DFT results

Sr2PtPd3 (R-3m); MACE-MPA-0 (machine-learned potential); Hill shear modulus: 37.48 GPa; aggregate Young's modulus Y (VRH): 96.49 GPa; stiffness matrix element C11: 125.2 GPa; stiffness matrix element C12: 49.18 GPa; stiffness matrix element C13: 47.20 GPa; stiffness matrix element C33: 144.0 GPa
Zn2Ti6C (P4/mmm); PET-MAD-S 1.6 (machine-learned potential); volume: 15.0 Å3/atom
SnZnCaBa (F-43m); HSE06; calculated smallest direct gap: 0.512 eV
Ag4NaI5 (I4/mmm); r2SCAN+D3(BJ)-ATM; average high-frequency dielectric constant: 5.665; long-wavelength index of refraction (isotropic average): 2.380; Δn (ne − no): -0.020
Ga2GeTe (I-42d); HSE06; lattice parameter a: 5.979 Å; c: 11.98 Å; crystal density: 5.268 g/cm3; avg. NN distance rNN: 2.525 Å; average distance from Te to its 4 nearest neighbors: 2.749 Å
NbTaY2Se8 (C2); r2SCAN; lowest zone-centre optic mode frequency (negative when imaginary): 58.79 cm^-1
delafossite CuYO2 (R-3m), (11-20)-plane biaxial strain: +2%, cell clamped out of plane; r2SCAN; ε(0): 11.2
silicon ditelluride (I-42d); r2SCANh; calculated band gap: 1.83 eV
Cu2ZnSnSe3Te (Cm), -1.2% biaxial strain in the (001) plane; r2SCAN; N(E) within ~0.2 eV of EF: 0.037 states/eV per atom; strain energy Es: 1.601 meV/atom; average in-plane stress (σxx + σyy)/2 (tensile > 0): -0.889 GPa
lithium stannate (Cmmm); optB86b-vdW; volume: 10.6 Å3/atom
CdZn3Se3Te (R3m); v2-sregTM; hole effective mass (harmonic mean over directions): 0.272 m_0
NiCuV (P-6m2); optB86b-vdW; N(E) within ~0.2 eV of EF: 0.890 states/eV per atom; mean Fermi speed: 2.981 10⁵ m/s
NiIr4 (R-3m); PBEsol (remark: without LO-TO splitting); top zone-centre optical mode: 265 cm^-1
Ni2IrGe4 (R-3m); r2SCAN; volume: 15.1 Å3/atom
V4Si3Ge (R3); PBEsol; N(E) within ~0.2 eV of EF: 0.511 states/eV per atom
HgSbP (Cm), ε = +1.6% along [010], all other strain components zero; r2SCAN+D3(BJ) (remark: without LO-TO splitting); top zone-centre optical mode: 350 cm^-1